Calculated properties

Task: estimate the r2SCAN result for a film of Zr2Si on diamond (110).
Answer: interfacial energy 3.40 J m⁻²

Task: estimate the r2SCAN result for a film of Mo2C on Ga2AsP (001).
Answer: interfacial energy 1.79 J m⁻²

Task: estimate the r2SCAN result for a film of VSb2 on ZnO (10-10).
Answer: interfacial energy 0.27 J m⁻²

Task: estimate the r2SCAN result for a film of RhSn on 3C-SiC (001).
Answer: interfacial energy 1.53 J m⁻²

Q: What does r2SCAN give for a film of Ti2N on GaAs (001)?
A: The interfacial energy is 0.77 J m⁻².

Q: What does r2SCAN give for a film of Ag3In on AlSb (001)?
A: The interfacial energy is 0.64 J m⁻².

Q: What does r2SCAN give for a film of RhGe on AlGaSb2 (001)?
A: The interfacial energy is 0.49 J m⁻².

Task: estimate the r2SCAN result for a film of Ni2Ge on N-terminated diamond (001).
Answer: interfacial energy 3.39 J m⁻²

Q: What does r2SCAN give for a film of Pt2Ga3 on Ge (001)?
A: The interfacial energy is 0.74 J m⁻².

Task: estimate the r2SCAN result for ZrGe2 on In2AsP(110).
Answer: interfacial energy 0.57 J m⁻²

Task: estimate the r2SCAN result for a film of Pt2Si on Si (111).
Answer: interfacial energy 0.50 J m⁻²

Q: What does r2SCAN give for a film of Nb3Rh on AlGaAs2 (110)?
A: The interfacial energy is 0.75 J m⁻².

Q: What does r2SCAN give for a film of PtIn2 on AlGaN2 (0001)?
A: The interfacial energy is 1.67 J m⁻².

Q: What does r2SCAN give for LaRh2 on GaN(000-1)?
A: The interfacial energy is 0.87 J m⁻².

Q: What does r2SCAN give for a film of MoRh3 on ZnTe (001)?
A: The interfacial energy is 1.29 J m⁻².

Task: estimate the r2SCAN result for TiGa3 on N-terminated diamond(111).
Answer: interfacial energy 4.49 J m⁻²